{"formula": "reaction of the OH⁻ anion with Si(OH)₃–NHSi(CH₃)₃ (model compound for SiCN) that cleaves the Si–N linkage in water", "case": "3 extra explicit H2O, [etchant] = 1 M, associative alternative to the lowest pathway found", "xc": "LC-ωPBE-D3(BJ)/SMD//B3LYP-D4", "remark": "this method missed its lab check; ωB97M-V's Si-N barriers are far below those from measured etch rates", "free energy of activation ΔG_act (25 °C, max. rise from reactants or any prior minimum) [kJ mol⁻¹]": 58.8}
{"formula": "F⁻ attack on a Sc(OH)F(H₂O)-OSc(OH)₂(H₂O) cluster representing Sc₂O₃ with Sc–O bond rupture in aqueous medium", "case": "with 3 extra explicit water molecules and 1 M etchant, route where the new group first attaches to the metal", "xc": "ωB97M-V/C-PCM//B3LYP-D4", "remark": "this method missed its lab check; the metal has fewer neighbors than in many solids, so may react far more easily than its film; the metal may hold too few waters; ωB97M-V's barriers on metals are below measured ones; forms with a further bridge, which can be much lower, were left out", "free energy of activation ΔG_act (25 °C, max. rise from reactants or any prior minimum) [kJ mol⁻¹]": 64.1, "log10 of the Eyring rate constant per bond (s⁻¹) at 25 °C and 1 M etchant": 1.6}